KBaP (space group P6₃/mmc) was studied in r2SCAN+rVV10 (remark: without LO-TO splitting), where its highest optical phonon frequency at Γ equals 189 cm^-1.
LiScHf2N4 (space group I-4m2) was studied in r2SCAN, fully quasi-harmonic, where its α_V/3 at 300 K (r2SCAN, full QHA) equals 12.1 ×10⁻⁶ K⁻¹.
Within r2SCAN+rVV10, Tl2ZrCl6 (space group P21/c) is found to have an ε_s of 15.4.
Within r2SCAN+rVV10, Pa₃Co₃Sb₄ (space group I4̄3d) is found to have an E_f of -0.68 eV/atom.